First-principles data

baddeleyite-type hafnia, barium–lutetium complex (BaHf–LuHf) | HSE | binding energy E_b (Fermi energy at mid-gap, positive means attraction) -0.32 eV | binding energy E_b (Fermi energy at the conduction band edge, positive means attraction) -0.32 eV